DFT results

RPBE//rev-vdW-DF2 predicts that CH3OH* → CH3O* + H* on EtCp-precovered Ir(111) (1.9 EtCp/nm²) (surface cell area 1.61 nm²) (remark: not checked against measurements) has a reaction energy (each species adsorbed separately) of 0.14 eV.